Calculated properties

crystal; space group; case; method; distance between oxygen and its closest atom in the bulk, charge +1 [Å]; Löwdin charge of O in the bulk, charge state +1 [e]
GaN; P63mc, No. 186; O on N's site at the threading edge (a-type) dislocation, Burgers vector 1/3⟨11-20⟩, line along [0001], glide plane (1-100), core structure: 8 ring, one defect per 10.4 Å of line; DFT (r2SCAN); 2.03; -0.66